Task: estimate the rev-vdW-DF2 result for the N2O adsorbate on Rh(111) precovered with ethylcyclopentadienyl at an areal density of 1.9 nm⁻² (1.57 nm² cell).
Answer: shortest N-Rh distance (adsorbate N, surface Rh) 1.99 Å, shortest O-Rh distance (adsorbate O, surface Rh) 2.08 Å, N–N bond distance in the adsorbate 1.21 Å and nitrogen–oxygen bond length in the adsorbate 1.38 Å